With rev-vdW-DF2 on r²SCAN+rVV10 geometries, we obtain for one Kr atom in amorphous-phase ZrO2 (at the bottleneck of one simulation cell, within a ring of 5 Zr and 5 O, centered 1.12 Å from the nearest atom of the unperturbed glass, shortest contact Kr···O 2.48 Å) (remark: not checked against measurements; a learned potential made the glass; bonds of the glass change; one of the path's saddles is unconfirmed, so the barrier may be too low; a lower path may be missing) an ETS − E_gas for permeation (TS: highest point of the easiest path through the glass, gas: free-gas reference state) of 5.93 eV and an overall diffusion barrier along the optimal minimum-energy path (MEP) through the glass, referenced to the lowest-energy site of 4.25 eV.
With a collision-limit estimate on PBE0-D3(BJ) with Lindemann falloff, we obtain for the gas-phase reaction Ir(EtCp)(cod) → Ir(cod) + EtCp (cod: 1,5-cyclooctadiene) (remark: not checked against measurements) a decadic logarithm of the maximum rate coefficient in s⁻¹ at 300 °C in 100 Pa of N2 of -21.0.
With LC-ωPBE-D3(BJ)/SMD//B3LYP-D4, we obtain for the aqueous oxidation of the Si-Si bond of SiH(GeH3)2-SiH3 (a cluster model of SiGe) by peracetic acid (concerted oxidation with 3 additional explicit waters, etchant concentration 1 mol L⁻¹) (remark: this method missed its lab check) a maximum Gibbs energy rise from the reactants or any minimum to a later transition state at 25 °C of 131.4 kJ mol⁻¹ and a log10 of the reaction rate per bond in 1/s from the Eyring equation at 25 °C with 1 M etchant of -10.2.
With HSE06 on r²SCAN geometries, we obtain for an O atom (bonded to 1 Ga and 3 Zn; 2.89 Å from the defect) at an O vacancy (charge 0; the missing O was bonded to 2 Ga and 1 Zn; nearest metals Ga at 1.5 Å, Ga at 1.6 Å, Zn at 2.0 Å, Zn at 2.7 Å and Zn at 3.6 Å) in amorphous gallium zinc oxide with an atomic Ga:Zn ratio of 1:2 (remark: such values missed their lab check; a learned potential made the glass) a C_Q (e²qQ/h) of ¹⁷O of 1.91 MHz.
With HSE06 + Boltzmann transport with a constant mean free path, we obtain for Zr2NiAs2 in P63/mmc (r2SCAN structure) (remark: not checked against measurements) a three-axis-averaged transverse orbital Δρ/ρ(0) at Bℓ = 100 T nm (ℓ the mean free path) of 3.5 %, a three-axis-averaged transverse orbital Δρ/ρ(0) at Bℓ = 1000 T nm (ℓ the mean free path) of 120 %, a three-axis-averaged longitudinal orbital magnetoresistance at Bλ = 100 T·nm of 1.6 % and a three-axis-averaged longitudinal orbital magnetoresistance at Bλ = 1000 T·nm of 24 %.
Calculations on beryllium- and germanium-codoped wurtzite AlN, with 8.33% and 8.33% of cation sites occupied, respectively (σ = 0, single SQS configuration, Al40Be4Ge4N48) with r2SCAN meta-GGA yield a static dielectric constant in the c-plane, strain-clamped of 8.27 and an ε33^S (static) of 9.78.
Calculations on Mo(cyclo[C(CHCH3)CHCHCHCH])(EtCp) adsorbed on Mo(110) with rev-vdW-DF2 (remark: this method missed its lab check) yield a reaction energy of formation from solid molybdenum, gaseous CH4 and gaseous H2 of 10.29 eV.
Calculations on a-Ga-Zn-O (Ga:Zn = 2:1) containing an O_i defect (at a site where it rests at charge 0 as a peroxide ion, with O bonded to Zn at 1.94 Å, Ga at 2.20 Å, and O bonded to Ga at 1.90 Å, Zn at 2.00 Å, Fermi level at the conduction band minimum, against ½O2) with r2SCAN meta-GGA (remark: a learned potential made the glass; not checked against measurements, and a related check on crystals missed; one site in one model) yield an E^f (q = 0) of 0.87 eV and an E^f (q = -2) of -1.24 eV.
With HSE06 (partly with r²SCAN force constants) + T-matrix and Boltzmann transport, we obtain for V on Al's site in zinc-blende AlAs in F-43m (neutral, 2 unpaired electrons, 1e20 defects/cm³) (remark: the same calculation in r2SCAN missed its lab check; leaves out scattering by the defect's spin or reorientation) a mean defect scattering rate of 0.5 THz phonons of 0.014 ns⁻¹, a mean defect scattering rate of 1 THz phonons of 0.25 ns⁻¹, a mean defect scattering rate of 1.5 THz phonons of 1.5 ns⁻¹, a mean defect scattering rate of 2 THz phonons of 8.4 ns⁻¹, a mean defect scattering rate of 3 THz phonons of 44 ns⁻¹ and a mean defect scattering rate of 4 THz phonons of 27 ns⁻¹.
Calculations on the reaction Al* + 3 F* + 2 Sn(acac)2(g) → Al vacancy + AlF(acac)2(g) + 2 SnF(acac)(g) at a top Al atom (originally bonded to 2 O and 2 F) on am-Al2O3 with 7.2 F per nm² of surface (cell area 1.11 nm²) with r²SCAN+rVV10 (remark: this method missed its lab check on which materials etch; one patch of a glass that a learned potential made; the surface is metastable, as it has a lower form) yield a ΔE_rxn per atom removed (overall reaction) of 1.76 eV.
With r²SCAN + Boltzmann transport with a constant mean free path, we obtain for Ca3Ir4Ge4 in I-43m (r2SCAN structure) (remark: not checked against measurements) a three-axis-averaged transverse orbital Δρ/ρ(0) at Bℓ = 100 T nm (ℓ the mean free path) of 2.4 %, a three-axis-averaged transverse orbital Δρ/ρ(0) at Bℓ = 1000 T nm (ℓ the mean free path) of 65 %, a three-axis-averaged longitudinal orbital magnetoresistance at Bλ = 100 T·nm of 1.5 % and a three-axis-averaged longitudinal orbital magnetoresistance at Bλ = 1000 T·nm of 29 %.
With DD-PBE0, we obtain for oxygen vacancy in amorphous In–Ga–Zn–O (In:Ga:Zn = 2:1:1) (mean over samples) (remark: a learned potential made the glass; not checked against measurements) a long-range migration enthalpy Em from the ground-state site, q = +2 of 1.32 eV.
Calculations on the reaction SiBrN(CH3)2* → SiN(CH3)2* + Br* on Si-terminated TiSi(210) (axes b < c < a) with optB88-vdW//rev-vdW-DF2 (remark: the same calculation in rev-vdW-DF2 missed its lab check) yield an activation energy from the adsorbed reactant of 0.02 eV.
Calculations on H adatom on the Ru(0001) surface with an initial CO areal density of 5.9 nm⁻² (A = 1.02 nm²) with r²SCAN+rVV10//rev-vdW-DF2 (remark: the same calculation in rev-vdW-DF2 missed its lab check on clean surfaces) yield a formation energy E_f with respect to gaseous H2 of -0.67 eV and an adsorption energy penalty vs. the clean surface (positive = weaker binding) of 0.06 eV.
Calculations on the initial uptake of (cyclopentadienyl)tris(dimethylamido)hafnium after the inhibitor (dimethylamino)trimethylsilane (100 Pa; a layer with a one-molecule gap in each cell wherever it stays) on pristine Ru(0001) compared to a-HfO2 with a surface OH density of 6.7 per nm² (p_precursor = 10 Pa) with transition-state theory on r²SCAN+rVV10 (no better than guessing on published processes) (remark: this method missed its lab check on sticking probabilities; first steps on ideal surfaces, not a film's selectivity; one patch of a glass that a learned potential made; this approach missed its lab check on selectivity; uptake on HfO2 is rough) yield a lg of the substrate-to-substrate uptake rate ratio, Ru(0001) divided by HfO2, T = 150 °C of 7.5 and a lg of the substrate-to-substrate uptake rate ratio, Ru(0001) divided by HfO2, T = 250 °C of 8.2.
With HSE06 ΔSCF on r²SCAN geometries, we obtain for Zn on the Hf site (Zn_Hf) in hafnon (hafnium(IV) silicate) (charge -2, atom: O with 1 Si at 1.61 Å, 1 Zn at 2.11 Å and 1 Hf at 2.17 Å, 2.1 Å from the defect) (remark: such values missed their lab check) a change in oxygen 1s binding energy from its perfect-crystal value of -1.22 eV.